Simulation summary

[r2SCAN+D3(BJ)] Al3P2As in Pmn21, (100) surface, 5.9 Å film (remark: doubtful: it includes the strain energy of another functional's geometry): surface energy = 1.2 J/m²